Ir5Sn7 in I4mm, Bi_Sn (site 1 of 3), 1 out of 21
functional: SevenNet-0 (machine-learned potential)
energy of substitution: 0.71 eV

Nb8V in I4/mmm, W_Nb (14-fold site), 6.25% W doping
functional: GGA-PBEsol
electronic DOS in a window of about ±0.4 eV centered on the Fermi energy: 1.349 states/eV per atom